Computed values

formula & symmetry & case & method & result \\
\hline
KRhSe2 & R3m & +3% biaxial strain in the (0001) plane, other dimensions held & PET-OMAD-S (machine-learned potential) & lowest optical-branch frequency at the BZ center (negative for an imaginary mode) 89.02 cm^-1 \\
TlNa2PSe4 & I-42m & at 4 gigapascals & r²SCAN & lowest optical-branch frequency at the BZ center (negative for an imaginary mode) 12.11 cm^-1; average electronic part of the relative permittivity 6.094; directionally averaged long-wavelength refractive index 2.469; birefringence (n_e − n_o) 0.156 \\
HfIr2Ga & I4/mmm & -2.4% biaxial strain in the (001) plane, other dimensions held & PET-OMat-S (machine-learned potential) & lowest optical-branch frequency at the BZ center (negative for an imaginary mode) 126.1 cm^-1 \\
WNbZrSnS8 & P-1 & - & r²SCAN & lowest optical-branch frequency at the BZ center (negative for an imaginary mode) 48.30 cm^-1 \\